formula, symmetry, method, remark, result
W(PO4)F, "C2/c, no. 15", r²SCAN+U, -, average vibrational frequency of the tungsten atoms 176 1/cm; average vibrational frequency of the phosphorus atoms 653 1/cm; average vibrational frequency of the oxygen atoms 523 1/cm; average vibrational frequency of the fluorine atoms 325 1/cm
1T-SiTe2, "P-3m1, no. 164", r²SCAN+rVV10, -, average vibrational frequency of the silicon atoms 239 1/cm; average vibrational frequency of the tellurium atoms 98 1/cm
BaPr2CoS5 (barium praseodymium cobalt sulfide), "I4/mcm, no. 140", DFT-r2SCAN, without LO-TO splitting, maximum zone-center phonon frequency (no LO-TO splitting) 383 1/cm
intermetallic MoNi4, "I4/m, no. 87", DFT-r2SCAN, -, "temperature coefficient of resistivity at 300 K 0.38 % per K; ρ(77 K) 3.8 uOhm cm; lowest 8 nm nanowire resistivity among the three axes at 300 K 37 uOhm cm; current-weighted carrier mean free path ℓ (300 K) 3.8 nm; transport relaxation time τtr (Drude model, 300 K) 14 fs; κel at 300 K from the Wiedemann–Franz relation 22 W/mK"